Within HSE06 on r2SCAN geometries, an In atom (neighbours O at 2.09, 2.10, 2.13 and 2.25 Å; H at 1.87 Å; nearest metal Ga at 2.99 Å; 1.87 Å from the defect) at an O vacancy holding two H (charge +2; as one H on metal and a hydroxyl; the missing O was bonded to 3 In and 1 Zn; nearest metals In at 2.1 Å, In at 2.1 Å, In at 2.6 Å, Zn at 2.7 Å and In at 3.6 Å) in amorphous 5:1:3 indium-gallium-zinc oxide (remark: such values missed their lab check, which had only other elements; a learned potential made the glass; includes a lasting rearrangement of the glass) is found to have a ¹¹⁵In nuclear quadrupole coupling constant (C_Q) of -174 MHz and an asymmetry parameter of the nuclear quadrupole interaction of 0.57.
Within HSE06-D3(BJ)//r2SCAN+rVV10, the etch step (*O)3Si(CH3) + HF(g) → (*O)2SiF(CH3) + *OH (HF breaking the Si-O back bond) on amorphous SiO2 with a surface Si-CH3 density of 4.1 nm⁻² (Si site with initial Si-O bond lengths of 1.61, 1.64 and 1.66 Å and Si-C of 1.84 Å, cleavage of the 1.66 Å bond, 1.45 nm² surface cell) (remark: r2SCAN+rVV10 missed its lab check on barriers; may include the release of crowding strain; one patch of a glass that a learned potential made; one site of one small amorphous model) is found to have an E_act (adsorbed reactants → TS) of 1.31 eV, a transition state energy E_TS referenced to the free reactants of 0.91 eV and a reverse activation energy of 2.49 eV.
an adlayer of CH3C on Mo(110) (1.12 nm² cell) was studied in r2SCAN+rVV10//rev-vdW-DF2 (remark: a forced packing, past saturation), where its average formation energy per adsorbate at a coverage of 11.6 nm⁻², relative to gas-phase CH4 and H2 equals 1.98 eV.
Within r2SCAN meta-GGA, an O atom (bonded to 2 In and 2 Zn; 2.71 Å from the defect) at interstitial H (charge -1; as a hydroxyl; nearest metals Zn at 2.3 Å, Zn at 2.4 Å, Zn at 2.4 Å, Zn at 2.5 Å and In at 2.8 Å) in amorphous In-Zn oxide (In:Zn = 1:5) (remark: such values missed their lab check; a learned potential made the glass; it may ionize in a larger cell; metals trap two of the electrons, and in HSE06 such forms are almost never as stable as charge +1) is found to have a ¹⁷O C_Q of -1.83 MHz and an asymmetry parameter of the nuclear quadrupole interaction of 0.63.